r²SCAN-D4//ωB97X-D3(BJ) run on the gas-phase dissociative electron attachment e⁻ + SiCl3(dmae) → SiCl3⁻ + dmae, dmae: 2-dimethylaminoethoxo (remark: not checked against measurements) finished: thermochemical onset at 0 K = 1.82 eV
r²SCAN run on amorphous 5:1:3 indium-gallium-zinc oxide, Zn atom (with a share of the trapped electrons; neighbours O at 1.97, 2.02 and 2.04 Å; nearest metal Zn at 2.51 Å; 1.67 Å from the defect) at an O vacancy (charge 0; the missing O was bonded to 2 In and 2 Zn; nearest metals Zn at 1.7 Å, Zn at 1.8 Å, In at 2.4 Å, In at 2.7 Å and Zn at 2.7 Å) (remark: not checked against measurements; a learned potential made the glass; with the core hole its sign may differ) finished: initial-state ΔBE(Zn 1s) vs. the Zn mean in the defect-free film = 0.86 eV, initial-state zinc 1s core-electron binding energy minus that of the same atom without the defect = 0.65 eV